Simulation summary

Compound & Symmetry & System & Functional & Remark & Surface energy [J/m²] \\
\hline
IrSiTe & P2$_1$/c & (001) slab, 14.5 Å thick & PET-OMAD-S+D3(BJ) (machine-learned potential) & - & 1.78 \\
Au$_8$Ge & I4/mmm & (110) slab, 18.5 Å thick & DFT (LDA) & doubtful: it includes the strain energy of another functional's geometry & 1.66 \\
Ca$_2$LaO$_6$Sb & P2$_1$/c & (001) slab, 4.1 Å thick & PBEsol+D3 & doubtful: it includes the strain energy of another functional's geometry & 1.76 \\
Ni$_7$Pt$_5$ & C2/m & (001) slab, 16.4 Å thick & DFT-PBEsol & - & 2.53 \\
AgLaZn$_2$ & Fm-3m & (110) slab, 12.1 Å thick & DFT-HSE06 & doubtful: it includes the strain energy of another functional's geometry & 0.89 \\
MgZr3Pt2PdAl2 & Amm2 & (010) surface, 18.6 Å film & DFT (LDA) & doubtful: it includes the strain energy of another functional's geometry & 2.27 \\
AuMg$_2$Sn & P4/mmm & (110) slab, 9.2 Å thick & DFT-HSE06 & doubtful: it includes the strain energy of another functional's geometry & 0.65 \\
Cs2SnCl3Br & I4mm & (100) surface, 8.2 Å film & PBEsol+D3 & doubtful: it includes the strain energy of another functional's geometry & 0.26 \\
BiAlO3 & Pcca & (001) surface, 14.7 Å film & DFT-PBEsol & - & 1.54 \\
SrPdIn & Pnma & (001) surface, 4.2 Å film & DFT-HSE06 & doubtful: it includes the strain energy of another functional's geometry & 0.73 \\
Sc3Pt2In & P4/mmm & (101) surface, 12.6 Å film & DFT-HSE06 & doubtful: it includes the strain energy of another functional's geometry & 1.47 \\
Au$_3$GeSb & P-1 & (010) slab, 6.2 Å thick & MACE-MPA-0 (machine-learned potential) & doubtful & 0.27 \\
L10 RhV & - & (101) slab, 8.7 Å thick & rev-vdW-DF2 & doubtful: it includes the strain energy of another functional's geometry & 2.62 \\
Fe3Ni & R-3m & (0001) surface, 4.0 Å film & MEAM (force field) & - & 2.49 \\
AlTa$_2$ & I4/mcm & (101) slab, 13.9 Å thick & PET-MAD-S 1.6 (machine-learned potential) & - & 2.66 \\
Al$_3$As$_2$P & I-4m2 & (100) slab, 7.9 Å thick & BLYP & doubtful: it includes the strain energy of another functional's geometry & 0.69 \\
CoPt$_8$ & I4/mmm & (110) slab, 17.5 Å thick & DFT-PBEsol & - & 2.16 \\
KGeF3 & P21/m & (010) surface, 11.2 Å film & DFT-HSE06 & - & 0.18 \\
AlAsB$_2$P$_2$ & C2 & (100) slab, 15.4 Å thick & vdW-DF3-opt1 & doubtful: it includes the strain energy of another functional's geometry & 1.41 \\
ordered In$_{0.5}$Ga$_{0.5}$Te & I4/mcm & (101) slab, 13.0 Å thick & DFT-PBEsol & - & 0.40 \\
Br$_4$Cl$_2$TiTl$_2$ & C2/m & (001) slab, 11.7 Å thick & r2SCAN+rVV10+SOC & doubtful: it includes the strain energy of another functional's geometry & 0.14 \\
HgZnS2 & Pmc21 & (010) surface, 6.9 Å film & DFT-HSE06 & - & 0.21 \\
K$_2$MgSnTe$_4$ & I-42m & (100) slab, 8.6 Å thick & DFT-HSE06 & - & 0.15 \\
Ag$_4$BaSb$_2$ & P4$_2$/mnm & (001) slab, 11.2 Å thick & DFT-r2SCAN & - & 0.61 \\